Simulation summary

| Compound | Symmetry | Functional | Remark | net spin moment [μ_B/atom] |
|---|---|---|---|---|
| intermetallic CuAuGa2Al2 | R-3m | r2SCAN | - | 0.0 |
| bismuth copper sulfide (Bi2Cu4S5) | R-3m | r2SCAN | - | 0.0 |
| strontium carbonate (SrCO3) | P63/mmc | r2SCAN | - | 0.0 |
| Ba2SrGe2 | P21/c | r2SCAN | the magnetic order is undecided | 0.0 |
| CaMgCoSnS4 | I-4m2 | r2SCAN | - | 0.0 |
| palladium silicide (Pd3Si) | P42/n | r2SCAN | - | 0.0 |
| iron platinum indium oxide (FePtInO5) | P2/m | r2SCAN+U | - | 0.0 |
| strontium scandium arsenide (SrSc3As3) | C2/m | r2SCAN | the magnetic order is undecided | 0.0 |
| intermetallic Co3Al | P4/mmm | r2SCAN | - | 1.2 |
| lanthanum yttrium iron silicide (LaYFe2Si4) | Amm2 | r2SCAN | - | 0.0 |
| barium titanium tantalum oxide (Ba4TiTa3O12) | Im-3m | r2SCAN | - | 0.0 |
| TaVSbTe6 | P-1 | r2SCAN+rVV10 | the magnetic order is undecided | 0.2 |
| Ta3AgSi | Pc | r2SCAN | - | 0.0 |
| barium scandium chromium nitride (Ba2ScCrN4) | C2/m | r2SCAN | - | 0.0 |
| LiCuAl2S4 | I-4 | r2SCAN | - | 0.0 |
| tantalum ruthenium silicide (TaRu16Si15) | Pmmm | r2SCAN | - | 0.0 |
| intermetallic Fe2Ir4ZnAl | P4/mmm | r2SCAN | - | 1.1 |
| hafnium titanium iron antimonide (Hf3Ti4Fe16Sb) | P-43m | r2SCAN | - | 1.2 |
| Ti4CO2 | R-3m | r2SCAN+rVV10 | - | 0.0 |
| Li2Fe(O2)(PO4) | P21/m | r2SCAN+U | - | 0.0 |
| Cu4(SO4)Se | P21/m | r2SCAN+rVV10 | - | 0.0 |
| intermetallic MnAu2Sn3 | P-4m2 | r2SCAN | - | 0.8 |
| nickel palladium cadmium telluride (Ni2Pd9CdTe2) | P4/mmm | r2SCAN | the magnetic order is undecided | 0.2 |
| WGaSi | P6222 | r2SCAN | - | 0.0 |